Computed values

CsKLi$_2$ZrSe$_4$ (P2, monoclinic); r²SCAN; minimum first-shell distance around K 3.539 Å; longest K–neighbour distance in the first coordination sphere 4.522 Å
SnSi$_2$Ge$_2$ (Cm, monoclinic), at a pressure of 1 GPa; HSE; computed band gap E$_g$ 0.78 eV
BeZn$_3$Te$_4$ (P-43m, cubic); r²SCAN; unit cell dimension a 6.001 Å; density ρ 5.499 g/cm3; average distance from each atom to its closest neighbor 2.543 Å; minimum first-shell distance around Zn 2.638 Å; longest Zn–neighbour distance in the first coordination sphere 2.638 Å
In$_2$B$_4$As$_3$Sb$_3$ (P3m1, trigonal); r²SCAN; unit cell dimension a 3.837 Å; lattice parameter c 19.34 Å; density ρ 5.812 g/cm3; average distance from each atom to its closest neighbor 2.274 Å
SnSi5 (C2/m); r²SCAN; average volume per atom 22.3 Å³ per atom
CaRhAl$_5$ (P4/mmm, tetragonal); r²SCAN; N(E) within ~0.2 eV of E$_F$ 0.305 states/eV per atom
Sc2TiGeO7 (Cm); GGA-PBEsol (remark: doubtful); reciprocal of the direction-averaged inverse hole effective mass 3.860 m0
VNbP$_2$ (P-3m1, trigonal); HSE; lowest Γ-point phonon frequency excluding acoustic modes (imaginary reported as negative) 234.5 cm^-1
Al$_4$BAs$_3$Bi$_2$ (R3m, rhombohedral); r²SCAN; N(E) within ~0.2 eV of E$_F$ 0.057 states/eV per atom
Ba3CaTe4 (Cmmm); GGA-PBEsol; reciprocal of the direction-averaged inverse hole effective mass 0.345 m0; G$_{Hill}$ 18.85 GPa; VRH-averaged elastic modulus E 47.67 GPa; Poisson's ratio ν$_H$ in the Hill approximation 0.265; longitudinal acoustic velocity (polycrystalline average) 3.398 km/s
CuAu-I ordered InGaAs$_2$, +3% axial strain in the [001] direction; r²SCAN; energy relative to the unstrained structure 4.964 meV per atom; stress along the uniaxial loading direction (positive for tension) 2.147 GPa
MgZn3O2S2 (C2); MACE-MPA-0 (machine-learned potential); v$_t$ (polycrystal) 2.696 km/s; Θ$_D$ (elastic) 357.0 K
RbSrCaO$_6$I (R3, rhombohedral), at a pressure of 5 GPa; PET-OMat-S (machine-learned potential); average volume per atom 15.6 Å³ per atom
CdAl4As4Te (R3m); r²SCAN; density ρ 4.324 g/cm3; average distance from each atom to its closest neighbor 2.499 Å; unit cell dimension a 4.090 Å; lattice parameter c 51.49 Å; mean distance d$_{avg}$ of the 4 nearest atoms from the As site 2.488 Å
TiNb3C2N2 (P4/mmm); GGA-PBEsol; formation enthalpy -1.04 eV per atom
Pd$_2$In$_3$ (P-3m1, trigonal), -1.6% isotropic strain within the (0001) plane; r²SCAN; lowest Γ-point phonon frequency excluding acoustic modes (imaginary reported as negative) 94.92 cm^-1
Ca$_2$MgN$_2$ (C2/m, monoclinic), +0.5% isotropic strain within the (001) plane; AM05; average volume per atom 17.2 Å³ per atom
Be$_2$Zn$_2$TeS$_3$ (Pm, monoclinic); HISS+SOC; computed band gap E$_g$ 3.04 eV
Rh$_2$CuV (Fm-3m, cubic), using the Rh$_2$CuPb cell parameters; r²SCAN+SOC; mean carrier speed at the Fermi energy 2.412 10⁵ m/s
IrGaGe (F-43m, cubic), using the CoGaGe cell parameters; SevenNet-l3i5 (machine-learned potential); lowest Γ-point phonon frequency excluding acoustic modes (imaginary reported as negative) 207.6 cm^-1
ZrPd2P2 (P-3m1); MS-B86bl; average volume per atom 16.4 Å³ per atom
RbI2 (I4/mmm); WC; formation enthalpy -1.20 eV per atom
ZrTaIr6 (P4/mmm); MN15-L; computed band gap E$_g$ 0.00 eV
NbTi$_2$C$_2$N (Amm2, orthorhombic); GGA-PBEsol; incompressibility 257 GPa